MoVCu2Ge4 [P4mm] / PET-OMAD-S (machine-learned potential) / formation energy per atom -0.15 eV atom⁻¹
Pb2CdTeO6 [Fm-3m] / DFT-r2SCAN / formation energy per atom -1.26 eV atom⁻¹
NbWCN [Amm2] / SevenNet-0 (machine-learned potential) / formation energy per atom -0.32 eV atom⁻¹
chalcopyrite ZnGeN2 / DFT-PBEsol / elastic constant C13 147.1 GPa / elastic constant C33 257.2 GPa / elastic constant C44 141.4 GPa / Poisson's ratio from the Hill-averaged bulk and shear moduli 0.273 / polycrystalline longitudinal elastic wave velocity v_l 7.160 km/s / polycrystalline shear wave velocity 4.000 km/s
MnP-type VS, strained +2.25% in shear between [001] and [100] / PBEsol+DMFT / largest long-lived d-shell local moment in the paramagnetic state 0.391 Bohr magnetons / largest instantaneous d-shell magnetic moment 1.881 Bohr magnetons / mass enhancement factor 1.470
ordered Sn0.2Si0.8C [Imm2] / DFT (LDA) / electron effective mass 0.30 mₑ
defect chalcopyrite CdAl2Te4 / DFT-r2SCAN / min. optical phonon freq. at Γ (imag. as negative) 52.98 cm-1 / one-third of the trace of the high-frequency dielectric tensor 7.024 / n_avg (long-wavelength limit, mean over directions) 2.650 / birefringence (n_e − n_o) -0.005
AuAsO4 [C2/c] / SevenNet-0 (machine-learned potential) / atomic volume 16.5 A^3/atom